Computed values

According to WC, the Co-Mn compound CoMn (R-3m) (remark: doubtful) has a magnetic moment per atom of 0.04 μB/atom.

At the DFT (LDA) level, the vanadium chromium nitride V₂CrN₃ (Immm) shows a magnetic moment per atom of 0.18 μB/atom.

At the PBE+U level, GdPtGa (Pnma) shows a magnetic moment per atom of 2.42 μB/atom.

According to DFT-PBE, a sheet of cobalt(II) bromide (lattice parameters set to CoCl₂ values) has a magnetic moment per atom of 0.99 μB/atom.

According to revTPSS, the dysprosium niobium sulfide DyNbS₄ (I-4m2) has a magnetic moment per atom of 0.84 μB/atom.

At the DFT-PBE level, Nb3Co3GeSi2 (P-62m) shows a magnetic moment per atom of 0.00 μB/atom.

At the DFT-PBE level, Co3Pt3Fe2 (R3m) shows a magnetic moment per atom of 1.49 μB/atom.

At the DFT-PBE level, the Ru-Pt-Cu-Al compound Ru₄PtCu₄Al₃ (Cm) ((001)-plane biaxial strain: +2%) shows a magnetic moment per atom of 0.05 μB/atom.

At the DFT-PBE level, Mg2Mn2N (P4/mmm) shows a magnetic moment per atom of 0.00 μB/atom.

At the DFT-PBE level, the cobalt tin silicide CoSn₂Si (Cmce) shows a magnetic moment per atom of 0.00 μB/atom.

At the DFT-PBEsol level, the Mn-Fe-Ni compound MnFe₂Ni₉ (P-3m1) ((0001)-plane biaxial strain: -1.5%) shows a magnetic moment per atom of 1.17 μB/atom.

According to DFT-PBE, the manganese gold phosphide Mn₂Au₂P (Cccm) has a magnetic moment per atom of 0.00 μB/atom.

According to DFT-PBE, the Ta-Co-Ag compound TaCo₂Ag (Fm-3m) (lattice parameters set to TaRu₂Ag values) has a magnetic moment per atom of 0.00 μB/atom.

At the WC level, HFeO₂ (Pmn2₁) shows a magnetic moment per atom of 0.25 μB/atom.

According to DFT (r2SCAN), the Ir-Ni-Cu compound Ir₂NiCu (P-6m2) has a magnetic moment per atom of 0.56 μB/atom.

According to rev-vdW-DF2, the molybdenum indium sulfide Mo₄InS₈ (F-43m) has a magnetic moment per atom of 0.07 μB/atom.

According to LDA+U, CdCl2-type nickel chloride (R-3m) (at 4.5 gigapascals) has a magnetic moment per atom of 0.67 μB/atom.

At the DFT (r2SCAN) level, K2CuFeH6 (P4/mmm) shows a magnetic moment per atom of 0.25 μB/atom.

At the DFT-PBE level, rhombohedral bismuth ferrite ((0001) biaxial strain, ε_∥ = +3%, ε_⊥ = 0) shows a magnetic moment per atom of 0.00 μB/atom. As measured, BiFeO3 (perovskite) has a saturation moment per atom of 0.01 μB (in a saturating field, 5 K, weak ferromagnetism of canted antiferromagnet, epitaxial film, SQUID magnetometry).

According to DFT-PBEsol, HfV2TiO8 (Pm) (at 8 GPa) has a magnetic moment per atom of 0.17 μB/atom.

At the DFT-PBEsol level, the titanium vanadium niobium oxide TiV₂NbO₈ (Pm) ((010)-plane biaxial strain: -2%) shows a magnetic moment per atom of 0.23 μB/atom.

According to RPBE, the Mn-Co-Pt-Pd compound MnCoPt₃Pd₃ (P-4m2) has a magnetic moment per atom of 0.97 μB/atom.

According to r2SCAN+D4, Eu₃Sb₅O₁₂ (I-43m) has a magnetic moment per atom of 0.90 μB/atom.

At the DFT (LDA) level, Re₂K₃OBr₁₀ (I4/mmm) shows a magnetic moment per atom of 0.15 μB/atom.